Calculated properties

HSE06 gives G-phase MnAl$_{12}$ (at 5 GPa) a calculated band gap of 0.00 eV. r2SCAN gives rhombohedral TaV$_2$C$_2$ (space group R-3m) a mean atomic volume of 11.1 Å^3/atom. HSE06 gives rhombohedral CrP$_2$Se$_6$ (space group R3) (+3% biaxial strain in the (0001) plane) a total magnetic moment per atom of 0.22 μB/atom. rVV10 gives triclinic C$_2$H$_2$BClF$_3$N (space group P-1) (at 1 GPa) a calculated E$_g$ (direct) of 4.356 eV. r2SCAN gives monoclinic Zn$_2$LaAuTe$_4$ (space group P2/m) a mean atomic volume of 27.9 Å^3/atom. HSE06 gives CuSiPS (space group R3m) (on the lattice of CuSiAsS) a calculated E$_g$ (direct) of 1.327 eV. PET-OMat-S (machine-learned potential) predicts that Fe2Te (space group C2/m) has a Hill shear modulus of 24.15 GPa, an E$_{VRH}$ of 64.45 GPa, a Voigt-Reuss-Hill Poisson ratio ν$_{VRH}$ of 0.334, an isotropic aggregate V$_P$ of 3.517 km s⁻¹, a speed of sound (shear waves, polycrystal) of 1.754 km s⁻¹ and a Debye temperature from elastic constants of 228.4 K. r2SCAN predicts that hexagonal UNiSb (space group P6$_3$/mmc) (remark: doubtful: this method may have relaxed the cell to another structure than the given one) has a DOS within ~0.2 eV of E$_F$ of 1.048 states/eV per atom. PET-MAD-S 1.6 (machine-learned potential) gives orthorhombic GeBi$_2$S$_2$Te$_2$ (space group Imm2) (at 4 GPa) a mean atomic volume of 27.7 Å^3/atom. LDA predicts that K2ZrI4Br2 (space group I4/m) has a softest optical mode frequency at q = 0 (negative if unstable) of -35.20 cm-1. PET-MAD-S 1.6 (machine-learned potential) predicts that Y3Rh2ZnAu2 (space group Ama2) (+1.5% shear strain between [100] and [001]) has an E(ε) − E(0) of 0.630 meV atom⁻¹ and a shear stress component of 0.642 GPa. MACE-MPA-0 (machine-learned potential) gives cubic IrMn$_7$ (space group Fm-3m) (+0.5% uniaxial strain along [001]) an E(ε) − E(0) of 0.119 meV atom⁻¹ and a σ$_{uniaxial}$ (tensile > 0) of 0.652 GPa.